Simulation summary

| Compound | System | Functional | Remark | Result |
|---|---|---|---|---|
| a-InGaZnO4 obtained at a quenching rate of 3 K ps⁻¹ | O atom (of a hydroxyl; neighbours Zn at 2.01 Å (which has 4 O), In at 2.28 Å (6 O), In at 2.30 Å (5 O); H at 0.987 Å; 0.99 Å from the defect) at interstitial H (charge +1; as a hydroxyl; nearest metals Zn at 2.4 Å, In at 2.6 Å, In at 2.7 Å, Zn at 2.9 Å and Zn at 3.0 Å), 1 eV broadening, energies calibrated against the measured ZnO peak | r2SCAN with half a core hole | not checked against measurements; a learned potential made the glass | X-ray absorption cross-section σ at O K-edge peak 1 of 3 0.83 Mb; oxygen K-edge photoabsorption cross section at peak 2 of 3 1.51 Mb; σ_abs at the 3rd of 3 O K-edge peaks 0.48 Mb |
| (101) surface of α-cristobalite SiO2 with 4.9 Q³ silanols/nm² | band of the O-H stretch of hydrogen-bonded OH bonded to Si (one mode per cell) at the reacting site before the step O-MoCl3(OH)* + H2O → O-MoCl2(OH)2* + HCl (earlier: MoCl5 binds at O-H and loses Cl as HCl, then H2O replaces the grafted group's Cl with OH, releasing HCl), lateral cell size 1.6 nm² | rev-vdW-DF2 | - | mean length of the bonds involved in the stretch 0.982 angstrom |